Calculated properties

[r2SCAN-D4//ωB97X-D3(BJ)] gas-phase dissociative ionization e⁻ + ZrCpH3 → ZrCpH2 + H⁺ + 2 e⁻ (remark: not checked against measurements): 0 K thermochemical threshold energy = 16.63 eV
[PBE0-D3(BJ)//ωB97X-D3(BJ)] gas-phase DEA reaction RhOF2 + e⁻ → RhOF + F⁻ (remark: not checked against measurements): 0 K thermochemical threshold energy = 0.09 eV
[CCSD(T)//ωB97X-D3(BJ)] gas-phase dissociative electron attachment e⁻ + AlCl(OEt) → Al(OEt) + Cl⁻ (remark: not checked against measurements): 0 K thermochemical threshold energy = -0.58 eV
[PBE0-D3(BJ)//ωB97X-D3(BJ)] the gas-phase dissociative electron attachment e⁻ + SnCl(NH2)2 → Sn(NH2)2⁻ + Cl (remark: not checked against measurements): 0 K thermochemical threshold energy = 2.04 eV
[PBE0-D3(BJ)//ωB97X-D3(BJ)] gas-phase dissociative electron attachment e⁻ + Rh(hfac)(C2H4) → Rh(hfac)⁻ + C2H4, hfac: hexafluoroacetylacetonato (remark: not checked against measurements): 0 K thermochemical threshold energy = 0.13 eV
[CCSD(T)//ωB97X-D3(BJ)] gas-phase EI fragmentation pathway AuCl(PH3) + e⁻ → Au(PH3) + Cl⁺ + 2e⁻ (remark: not checked against measurements): 0 K thermochemical threshold energy = 17.32 eV
[PBE0-D3(BJ)//ωB97X-D3(BJ)] gas-phase dissociative ionization e⁻ + SiH2MeCl → SiH2Cl⁺ + CH3 + 2 e⁻ (remark: not checked against measurements): 0 K thermochemical threshold energy = 11.72 eV
[B2GP-PLYP-D3(BJ)//ωB97X-D3(BJ)] the gas-phase dissociative electron attachment e⁻ + MoI → Mo⁻ + I (remark: not checked against measurements; includes a large, rough spin-orbit shift): 0 K thermochemical threshold energy = 2.17 eV
[ωB97M-V//ωB97X-D3(BJ)] gas-phase dissociative ionization e⁻ + MnMe(CO) → MnMe⁺ + CO + 2 e⁻ (remark: not checked against measurements; a structure keeps a stray imaginary mode): 0 K thermochemical threshold energy = 7.33 eV
[ωB97M-V//ωB97X-D3(BJ)] gas-phase electron–MoHCl3 collision process yielding the MoCl3⁺ fragment ion, a neutral H atom and 2 free electrons (remark: not checked against measurements): 0 K thermochemical threshold energy = 11.46 eV
[ωB97M-V//ωB97X-D3(BJ)] the gas-phase dissociative electron attachment e⁻ + Se(NH2)(NEtMe) → Se(NH2)⁻ + NEtMe (remark: not checked against measurements): 0 K thermochemical threshold energy = 0.57 eV
[CCSD(T)//ωB97X-D3(BJ)] gas-phase DEA reaction HOCl + e⁻ → ClO + H⁻ (remark: not checked against measurements): 0 K thermochemical threshold energy = 3.31 eV
[B2GP-PLYP-D3(BJ)//ωB97X-D3(BJ)] GeCl3⁺ + SiCl3 + 2e⁻ channel in electron ionization of gas-phase Ge(SiCl3)Cl3 (remark: not checked against measurements): 0 K thermochemical threshold energy = 11.45 eV
[B2GP-PLYP-D3(BJ)//ωB97X-D3(BJ)] SiCl3⁺ + O2CH + 2e⁻ channel in electron ionization of gas-phase SiCl3(O2CH) (remark: not checked against measurements): 0 K thermochemical threshold energy = 12.98 eV
[B2GP-PLYP-D3(BJ)//ωB97X-D3(BJ)] the gas-phase ion-pair formation e⁻ + POF3 → POF2⁺ + F⁻ + e⁻ (remark: not checked against measurements): 0 K thermochemical threshold energy = 12.65 eV
[ωB97M-V//ωB97X-D3(BJ)] PH⁺ + OH + 2e⁻ channel in electron ionization of gas-phase PH(OH) (remark: not checked against measurements): 0 K thermochemical threshold energy = 13.83 eV
[B2GP-PLYP-D3(BJ)//ωB97X-D3(BJ)] gas-phase ion-pair formation e⁻ + WO2Me → WO2⁻ + CH3⁺ + e⁻ (remark: not checked against measurements; spin-contaminated): 0 K thermochemical threshold energy = 11.21 eV
[CCSD(T)//ωB97X-D3(BJ)] the gas-phase dissociative ionization e⁻ + P(O)H → PO⁺ + H + 2 e⁻ (remark: not checked against measurements): 0 K thermochemical threshold energy = 11.15 eV
[CCSD(T)//ωB97X-D3(BJ)] the gas-phase dissociative electron attachment e⁻ + RuH2F2 → RuH2F⁻ + F (remark: not checked against measurements): 0 K thermochemical threshold energy = 2.72 eV
[r2SCAN-D4//ωB97X-D3(BJ)] gas-phase EI fragmentation pathway BClI2 + e⁻ → BClI + I⁺ + 2e⁻ (remark: not checked against measurements): 0 K thermochemical threshold energy = 13.62 eV
[r2SCAN-D4//ωB97X-D3(BJ)] the gas-phase dissociative electron attachment e⁻ + SnH2Et2 → SnH2Et⁻ + C2H5 (remark: not checked against measurements): 0 K thermochemical threshold energy = 0.72 eV
[ωB97M-V//ωB97X-D3(BJ)] the gas-phase ion-pair formation e⁻ + GaPhCl2 → GaPhCl⁺ + Cl⁻ + e⁻ (remark: not checked against measurements): 0 K thermochemical threshold energy = 7.61 eV
[r2SCAN-D4//ωB97X-D3(BJ)] gas-phase electron–ZrOI2 collision process yielding the ZrOI⁺ fragment ion, a neutral I atom and 2 free electrons (remark: not checked against measurements; includes a large, rough spin-orbit shift): 0 K thermochemical threshold energy = 10.68 eV
[B2GP-PLYP-D3(BJ)//ωB97X-D3(BJ)] electron-attachment-induced SH loss from gas-phase TeH(SH) giving TeH⁻ (remark: not checked against measurements): 0 K thermochemical threshold energy = 0.12 eV